Crystal  Space group  Functional  Remark  Result
P63/mmc Nb2AlC(0001) on R-3c AlF3(0001)  -  r2SCAN+rVV10 with HSE06 band edges  this method failed a lab check: a barrier's change between two metals on one substrate  n-type Schottky barrier 2.43 eV; p-type Schottky barrier 8.31 eV
I41/amd Mo2N(001) on P63/mmc MoTe2(0001)  -  r2SCAN+rVV10  -  smallest cross-interface atomic separation 2.81 Å; interface dipole barrier -0.422 eV
P63mc InN(11-20) on I-4 InPS4(100)  -  r2SCAN+rVV10  -  work of separation 0.565 J m⁻²; smallest cross-interface atomic separation 1.71 Å; interface dipole barrier -0.915 eV
monoclinic Ni₃Sn₄(100) on top of cubic CaS(100), coincidence cell 2  -  r2SCAN+rVV10  -  smallest cross-interface atomic separation 2.18 Å; interface dipole barrier 1.09 eV
tetragonal HfH₂(101) on top of cubic BeS(110)  -  r2SCAN+rVV10  this method failed a lab check: work of separation  work of separation 0.752 J m⁻²
Y/SiGe(110) contact  -  r2SCAN with HSE06 band edges  -  n-type Schottky barrier 0.508 eV; p-type Schottky barrier 0.527 eV
hexagonal Ti₆Ge₂Si  P6̄2m  DFT-r2SCAN  -  net spin moment 0.00 μB/atom
TiSi₂(111) [Fddd] on top of B1 MgO(100)  -  r2SCAN+rVV10  -  smallest cross-interface atomic separation 1.81 Å; interface dipole barrier 1.59 eV